strained cells' stresses (r2SCAN+rVV10) run on ordered Mg0.75Cd0.25Te [P-4m2], temperature: 600, bands: hse06, carriers: electrons, doping: 19 finished: AMSET input longitudinal modulus = 57 GPa
r²SCAN run on B2Cr5P (114) [I4/mcm] finished: E_surf = 2.5 J m-2
Boltzmann equation in r2SCAN+U run on FeMg30O32V [P4/mmm] (remark: without scattering by spins) finished: κ_L,max/κ_L,min at room temperature from the r²SCAN+U phonon BTE = 1.00, lowest directional κ_L at room temperature (r²SCAN+U) = 28 W/(m·K), orientation-averaged phonon thermal conductivity at room temperature from r²SCAN+U Boltzmann transport calculations = 28.09 W/(m·K)
HSEsol run on BaBi2Nb2O9 [Cmc2_1] finished: net magnetic moment μ = 0.0 μB per atom